DFT results

the transition state in the aqueous cleavage of the Ge-Ge bond of GeH3-GeH3 (a cluster model of germanium) by HF2⁻ with NH4⁺, 3 further explicit waters, etchant at 1 mol/L, its parts already together, direct path with no adduct; at this point: Ge-F forms, Ge-Ge breaks and H transfer by ωB97M-V/SMD//B3LYP-D4 → Ge-Ge Wiberg bond order (bond to the leaving group) 0.07, net atomic charge of the germanium centre from intrinsic atomic orbitals 0.84 e, leaving-germanium IAO charge -0.16 e, forming-bond Ge–F Wiberg index 0.54
first transition state in the aqueous cleavage of the Ge-Ge bond of Ge(GeH3)(OH)2-GeH3 (a cluster model of germanium) by water, 4 further explicit waters, in pure water, associative path; at this point: Ge-O forms and 2 H transfers by ωB97M-V/SMD//B3LYP-D4 → Ge-Ge Wiberg bond order (bond to the leaving group) 0.92, net atomic charge of the germanium centre from intrinsic atomic orbitals 0.93 e, leaving-germanium IAO charge 0.23 e, forming-bond Ge–O Wiberg index 0.39